Computed values

BLiO5Te (P2_1/c, no. 14) was studied in r2SCAN, where its energy of formation equals -1.77 eV/atom.